We ran r2SCAN on W2AlGe3 (space group P4mm) and found that its mean Bader charge (W) is -0.29 e, its mean Bader charge (Al) is 1.77 e and its mean Bader charge (Ge) is -0.40 e. When Mn3(P2O7)2 (space group P-1) is calculated with HSE06, the computed least direct gap is 0.66 eV. We ran r2SCAN on YScCF2 (space group P3m1) and found that its shear modulus is 71.5 GPa, its Young's modulus is 180 GPa, its Poisson ratio is 0.26, its density is 4.59 g/cm³, its hydrostatic bulk modulus is 122 GPa and its universal anisotropy index is 0.84. When MgTiRhPd (space group F-43m) is calculated with r2SCAN, the states at the Fermi level per eV per atom of its element (Ti 3d) is 1.14, the states at the Fermi level per eV per atom of its element (Rh 4d) is 0.52 and the states at the Fermi level per eV per atom of its element (Pd 4d) is 0.40.